## gas-phase reaction Fe(acac)2 → Fe(acac) + acac, acac: acetylacetonato
a collision-limit estimate on ωB97M(2)//PBE0-D3(BJ) results
remark: not checked against measurements; a ground state's spin is unsure
log10(k∞,max/s⁻¹) at 200 °C: -31.8
log10(k∞,max/s⁻¹) at 300 °C: -22.6
log10(k∞,max/s⁻¹) at 400 °C: -16.2